Within CCSD(T) on pairs of molecules (with Hartree-Fock, MP2 and D4 for the rest), HClO (hypochlorous acid) in P2_12_12_1 is found to have an E_latt from CCSD(T) of 43.1 kJ mol⁻¹.